MgAl$_2$SiO$_6$ [R$\bar{3}$] was studied in DFT-HSE06, where its calculated direct gap E$_g$,dir equals 7.856 eV and its harmonic mean of the directional hole effective masses equals 1.867 m0.